DFT results

[PBEsol + Boltzmann transport with a constant mean free path] B2 LuMg [Pm-3m], r2SCAN structure (remark: not checked against measurements): transverse ordinary magnetoresistance Δρ/ρ0 (three-axis mean, B × mean free path = 100 T·nm) = 0.75 %, transverse ordinary magnetoresistance Δρ/ρ0 (three-axis mean, B × mean free path = 1000 T·nm) = 19 %, orbital Δρ/ρ (B ∥ I, three-axis average, Bℓ = 100 T nm) = 0.37 %, orbital Δρ/ρ (B ∥ I, three-axis average, Bℓ = 1000 T nm) = 6.7 %
[r2SCAN with half a core hole] amorphous mixed oxide of indium, gallium and zinc in the atomic proportions 1:3:6, O atom (neighbours Ga at 1.85 Å (which has 3 O), Zn at 1.99 Å (4 O), In at 2.17 Å (5 O); 2.41 Å from the defect) at an O vacancy (charge 0; the missing O was bonded to 1 In, 2 Ga and 1 Zn; nearest metals Ga at 1.7 Å, Ga at 1.7 Å, Zn at 1.8 Å, In at 2.7 Å and Ga at 3.2 Å) (remark: such values missed their lab check; a learned potential made the glass): O K-edge NEXAFS onset shift referenced to the same atom without the defect = -0.45 eV, defect-induced shift of the same atom's O K-edge absorption centroid = -0.20 eV
[r2SCAN] zinc blende Al0.67Sc0.33N with Ge on 12.5% of the cation sites and compensating vacancies on 4.17% of the cation sites, stress-free, one quasi-random Al24Sc16Ge6N48 cell (remark: not checked against measurements): a = 4.558 Å
[r2SCAN on r2SCAN+rVV10 geometries] bare Ir(111) surface, Si atom (in C3H9Si; bonded to 3 C, and to Ir of the surface) of the adsorbed product of the step SiHMe3 → SiMe3* + H*, areal coverage of 0.98 per square nanometer (remark: the product may have lower forms): Si Bader charge (ground state) = 2.54 e, Bader atomic charge q(Si) in the core-hole final state, hole charge counted = 1.43 e, number of electrons gained by the adsorbate on core-hole formation from Bader analysis, which overestimates the charge transfer = 1.03
[detailed balance with unit sticking on optB88-vdW//rev-vdW-DF2] AlH2Cp adsorbed on Al/Ni-terminated NiAl(110) (remark: the same calculation in rev-vdW-DF2 missed its lab check on binding energies; some starts fell apart, so it may be short-lived): log10 k_des(200 °C) in s⁻¹ = -3.2, log10 k_des(300 °C) in s⁻¹ = 0.3, log10 k_des(400 °C) in s⁻¹ = 2.7
[CCSD(T)//ωB97X-D3(BJ)] dissociative ionization of gas-phase InH(NH₂)₂ by electron impact to give In(NH₂)₂⁺ + H + 2e⁻ (remark: not checked against measurements): thermodynamic threshold (T = 0 K) = 9.74 eV
[r2SCAN] a-InGaZnO₄ at a low density of 4.75 g/cm³, O atom (bonded to 1 In, 1 Ga and 1 Zn; 3.18 Å from the defect) at interstitial H (charge -1; as H on metal; nearest metals In at 1.7 Å, Zn at 2.8 Å, Ga at 3.6 Å and Ga at 3.8 Å) (remark: not checked against measurements; a learned potential made the glass; usually not the lowest form at this charge; without the cell's charged background, about 0.2 eV higher per unit of positive charge; with the core hole its sign may differ): O 1s binding energy shift in the initial-state approximation, relative to the O mean in the pristine film = -0.19 eV, initial-state O 1s core-level binding energy shift relative to the same atom in the defect-free structure = -0.19 eV
[transition-state theory on HSE06-D3(BJ)//r2SCAN+rVV10] otherwise clean Si(001)-2×1, with its top layer of Ge, reaction CH(CH3)2* → H* + C3H6(g) (β-hydride elimination; the group's β H atom goes to a surface Ge atom that is two bonds from its site) at the two atoms of one dimer (Ge-CH(CH3)2 and Ge-H), 2.36 nm² cell (remark: not checked against measurements; a spin crossing wasn't calculated; a state with two lone dangling bonds may have a lower, spin-polarized form; the products lie above the transition state): lg(k/s⁻¹) for passage through the transition state at 400 °C = -0.2, lg(k/s⁻¹) for passage through the transition state at 600 °C = 2.9, lg(k/s⁻¹) for passage through the transition state at 800 °C = 4.9, lg(k/s⁻¹) for passage through the transition state at 1000 °C = 6.2